We ran r2SCAN meta-GGA on a Zn atom (neighbours O at 1.94, 2.00, 2.01 and 2.16 Å; H at 1.69 Å; nearest metal Zn at 2.90 Å; 1.69 Å from the defect) at interstitial H (charge 0; as H on metal; nearest metals Zn at 1.7 Å, Ga at 2.1 Å, Zn at 2.8 Å, Ga at 3.2 Å and In at 3.4 Å) in non-crystalline InGaZnO4 formed by cooling at 3 kelvin per picosecond (remark: a learned potential made the glass; this form is never the stable one in HSE06) and found that its local s spin magnetization inside the PAW sphere is -0.002 electrons, its p-orbital spin population in the atom's PAW sphere is 0.014 electrons and its l = 2 spin population in the atom's PAW augmentation sphere is 0.081 electrons. We ran r2SCAN on r2SCAN+rVV10 geometries on a C atom (in C11H24HfN3; bonded to 3 H and N; one of 6 alike) of reacted HfCp(NMe2)3 (turned into C11H24HfN3 (with H from the slab, on O)) on a-SiO2 (4.1 OH/nm²) (at a coverage of 0.69/nm²) (remark: one small patch, and a learned potential made the glass; the surface is metastable, as it has a lower form; other products may be lower) and found that its Bader effective charge of carbon in the ground state is 0.39 e, its net Bader charge of the core-ionized carbon atom, core-hole charge included is -0.78 e, its ΔN_Bader of the adsorbate (core-hole state minus ground state, overestimates charge transfer) is 0.06 and its initial-state ΔBE(C 1s) range across like atoms (max − min) is 0.82 eV. We ran transition-state theory on HSE06-D3(BJ)//r2SCAN+rVV10 on the reaction C6H13S* + H2O → HexSH + OH* at a full inhibitor layer of hexanethiol (bound by HexSH + OH* → C6H13S* + H2O; 4.2 per nm²) on a-HfO2 (6.7 OH/nm²) (1.19 nm² surface unit cell, gas-phase pressure of 10 Pa) (remark: r2SCAN+rVV10 missed its lab check on layers' densities and losses; one patch of a glass that a learned potential made; the loss may only thin the layer) and found that its log10 of the net turnover frequency in s⁻¹ at 150 °C, neglecting competing reactions is -3.6, its log10 of the net turnover frequency in s⁻¹ at 250 °C, neglecting competing reactions is -2.6, its log10 of the net turnover frequency in s⁻¹ at 350 °C, neglecting competing reactions is -1.9 and its log10 of the net turnover frequency in s⁻¹ at 450 °C, neglecting competing reactions is -1.4.